Computed values

Q: What does r²SCAN+U give for tavorite lithium vanadium fluorophosphate (evaluated at temperature T = 300 K)?
A: The median free path ℓ of the phonons that carry heat is 17 nm, the median group velocity vg of the heat carriers is 3.5 km s⁻¹ and the median relaxation time τ of the heat carriers is 3.9 ps.

Q: What does DFT (r2SCAN) give for CaGeMn (P4/nmm, tetragonal) (evaluated at temperature T = 600 K)?
A: The median free path ℓ of the phonons that carry heat is 11 nm, the median group velocity vg of the heat carriers is 2.5 km s⁻¹ and the median relaxation time τ of the heat carriers is 4.7 ps.

Q: What does DFT (r2SCAN) give for B₆Ba₇O₁₈Ti (R-3, rhombohedral) (evaluated at temperature T = 600 K)?
A: The median free path ℓ of the phonons that carry heat is 7.3 nm, the median group velocity vg of the heat carriers is 2.1 km s⁻¹ and the median relaxation time τ of the heat carriers is 3.1 ps.

Q: What does DFT (r2SCAN) give for Co4SnS8 (F-43m) (at 300 K)?
A: The median free path ℓ of the phonons that carry heat is 110 nm, the median group velocity vg of the heat carriers is 2.9 km s⁻¹ and the median relaxation time τ of the heat carriers is 35 ps.

Q: What does r²SCAN+U give for MnGaMoO6 (P42nm) (at 600 K)?
A: The median free path ℓ of the phonons that carry heat is 26 nm, the median group velocity vg of the heat carriers is 4.2 km s⁻¹ and the median relaxation time τ of the heat carriers is 4.7 ps.

Task: estimate the r²SCAN+rVV10 result for ilmenite-type TlSbO3 (R-3) (at 600 K).
Answer: median free path ℓ of the phonons that carry heat 3.5 nm, median group velocity vg of the heat carriers 2.2 km s⁻¹ and median relaxation time τ of the heat carriers 1.4 ps

Q: What does DFT (r2SCAN) give for Na2Ca3Si3O10 (C2/c) (at 600 K)?
A: The median free path ℓ of the phonons that carry heat is 14 nm, the median group velocity vg of the heat carriers is 3.8 km s⁻¹ and the median relaxation time τ of the heat carriers is 3.5 ps.

Task: estimate the r²SCAN+U result for Co₂O₁₄P₄Si (C2/c, monoclinic) (evaluated at temperature T = 600 K).
Answer: median free path ℓ of the phonons that carry heat 5.4 nm, median group velocity vg of the heat carriers 2.8 km s⁻¹ and median relaxation time τ of the heat carriers 2.1 ps

Task: estimate the DFT (r2SCAN) result for CrN₂Zn (Pna2₁, orthorhombic) (evaluated at temperature T = 300 K).
Answer: median free path ℓ of the phonons that carry heat 240 nm, median group velocity vg of the heat carriers 3.3 km s⁻¹ and median relaxation time τ of the heat carriers 63 ps

Q: What does DFT (r2SCAN) give for Ge7Si9 (Pm) (at 600 K)?
A: The median free path ℓ of the phonons that carry heat is 270 nm, the median group velocity vg of the heat carriers is 3.3 km s⁻¹ and the median relaxation time τ of the heat carriers is 67 ps.

Q: What does r²SCAN+U give for CuFe₅O₈ (F-43m, cubic) (evaluated at temperature T = 600 K)?
A: The median free path ℓ of the phonons that carry heat is 36 nm, the median group velocity vg of the heat carriers is 3.3 km s⁻¹ and the median relaxation time τ of the heat carriers is 9.9 ps.

Q: What does r²SCAN+rVV10 give for Ag₂CuPTe₄ (I-4, tetragonal) (evaluated at temperature T = 300 K)?
A: The median free path ℓ of the phonons that carry heat is 4.4 nm, the median group velocity vg of the heat carriers is 1.4 km s⁻¹ and the median relaxation time τ of the heat carriers is 3.5 ps.

Q: What does r²SCAN+rVV10 give for Ba₂BiMgSb (Cmc2₁, orthorhombic) (evaluated at temperature T = 600 K)?
A: The median free path ℓ of the phonons that carry heat is 14 nm, the median group velocity vg of the heat carriers is 1.4 km s⁻¹ and the median relaxation time τ of the heat carriers is 8.2 ps.

Task: estimate the DFT (r2SCAN) result for AlBa₂O₆Ru (R-3m, rhombohedral) (evaluated at temperature T = 600 K).
Answer: median free path ℓ of the phonons that carry heat 15 nm, median group velocity vg of the heat carriers 2.9 km s⁻¹ and median relaxation time τ of the heat carriers 5.3 ps

Q: What does r²SCAN+rVV10 give for B₂Ba₃S₆ (C2/c, monoclinic) (evaluated at temperature T = 300 K)?
A: The median free path ℓ of the phonons that carry heat is 27 nm, the median group velocity vg of the heat carriers is 2.1 km s⁻¹ and the median relaxation time τ of the heat carriers is 11 ps.

Task: estimate the r²SCAN+U result for YMnAlO5 (Pbam) (at 600 K).
Answer: median free path ℓ of the phonons that carry heat 30 nm, median group velocity vg of the heat carriers 4.3 km s⁻¹ and median relaxation time τ of the heat carriers 5.9 ps

Q: What does DFT (r2SCAN) give for MoO₇TeZn₂ (P2₁, monoclinic) (evaluated at temperature T = 300 K)?
A: The median free path ℓ of the phonons that carry heat is 16 nm, the median group velocity vg of the heat carriers is 2.1 km s⁻¹ and the median relaxation time τ of the heat carriers is 6.4 ps.

Task: estimate the DFT (r2SCAN) result for Mg₂MoN₄Sr (Pmn2₁, orthorhombic) (evaluated at temperature T = 300 K).
Answer: median free path ℓ of the phonons that carry heat 98 nm, median group velocity vg of the heat carriers 3.4 km s⁻¹ and median relaxation time τ of the heat carriers 25 ps

Q: What does DFT (r2SCAN) give for CuO₇V₂Zn (C2, monoclinic) (evaluated at temperature T = 300 K)?
A: The median free path ℓ of the phonons that carry heat is 15 nm, the median group velocity vg of the heat carriers is 2.3 km s⁻¹ and the median relaxation time τ of the heat carriers is 5.9 ps.

Q: What does r²SCAN+rVV10 give for Bi₂Ge₂Te₅ (R3m, rhombohedral) (evaluated at temperature T = 600 K)?
A: The median free path ℓ of the phonons that carry heat is 6.9 nm, the median group velocity vg of the heat carriers is 1.1 km s⁻¹ and the median relaxation time τ of the heat carriers is 6.1 ps.

Task: estimate the r²SCAN+U result for double perovskite CoLa₂O₆Ti (evaluated at temperature T = 300 K).
Answer: median free path ℓ of the phonons that carry heat 44 nm, median group velocity vg of the heat carriers 3.0 km s⁻¹ and median relaxation time τ of the heat carriers 14 ps

Q: What does DFT (r2SCAN) give for V3B2 (P4/mbm) (at 600 K)?
A: The median free path ℓ of the phonons that carry heat is 120 nm, the median group velocity vg of the heat carriers is 5.4 km s⁻¹ and the median relaxation time τ of the heat carriers is 19 ps.

Q: What does DFT (r2SCAN) give for La2N2Se (C2/c) (at 300 K)?
A: The median free path ℓ of the phonons that carry heat is 22 nm, the median group velocity vg of the heat carriers is 2.4 km s⁻¹ and the median relaxation time τ of the heat carriers is 8.2 ps.

Task: estimate the DFT (r2SCAN) result for Ba8Zr3Sb4O24 (I4/mmm) (at 300 K).
Answer: median free path ℓ of the phonons that carry heat 53 nm, median group velocity vg of the heat carriers 3.1 km s⁻¹ and median relaxation time τ of the heat carriers 15 ps

Q: What does DFT (r2SCAN) give for As₃Be₂PSn₂ (C2, monoclinic) (evaluated at temperature T = 300 K)?
A: The median free path ℓ of the phonons that carry heat is 360 nm, the median group velocity vg of the heat carriers is 2.6 km s⁻¹ and the median relaxation time τ of the heat carriers is 130 ps.

Q: What does r²SCAN+rVV10 give for In₂Mg₂S₄Se (P-3m1, trigonal) (evaluated at temperature T = 600 K)?
A: The median free path ℓ of the phonons that carry heat is 18 nm, the median group velocity vg of the heat carriers is 2.2 km s⁻¹ and the median relaxation time τ of the heat carriers is 8.2 ps.

Q: What does DFT (r2SCAN) give for filled skutterudite Fe₄P₁₂Th (evaluated at temperature T = 300 K)?
A: The median free path ℓ of the phonons that carry heat is 37 nm, the median group velocity vg of the heat carriers is 3.3 km s⁻¹ and the median relaxation time τ of the heat carriers is 12 ps.

Task: estimate the r²SCAN+rVV10 result for In₂S₂Te₂Zn (P1, triclinic) (evaluated at temperature T = 300 K).
Answer: median free path ℓ of the phonons that carry heat 110 nm, median group velocity vg of the heat carriers 1.9 km s⁻¹ and median relaxation time τ of the heat carriers 50 ps

Q: What does DFT (r2SCAN) give for BS₃Tb (Pna2₁, orthorhombic) (evaluated at temperature T = 600 K)?
A: The median free path ℓ of the phonons that carry heat is 17 nm, the median group velocity vg of the heat carriers is 2.6 km s⁻¹ and the median relaxation time τ of the heat carriers is 5.2 ps.

Task: estimate the DFT (r2SCAN) result for NiAlS2 (I212121) (at 600 K).
Answer: median free path ℓ of the phonons that carry heat 24 nm, median group velocity vg of the heat carriers 2.9 km s⁻¹ and median relaxation time τ of the heat carriers 8.3 ps

Q: What does DFT (r2SCAN) give for CFN₂Y (P2₁/m, monoclinic) (evaluated at temperature T = 600 K)?
A: The median free path ℓ of the phonons that carry heat is 10 nm, the median group velocity vg of the heat carriers is 3.3 km s⁻¹ and the median relaxation time τ of the heat carriers is 2.8 ps.

Task: estimate the DFT (r2SCAN) result for NaNd₂O₆Os (P2₁/c, monoclinic) (evaluated at temperature T = 300 K).
Answer: median free path ℓ of the phonons that carry heat 35 nm, median group velocity vg of the heat carriers 2.5 km s⁻¹ and median relaxation time τ of the heat carriers 12 ps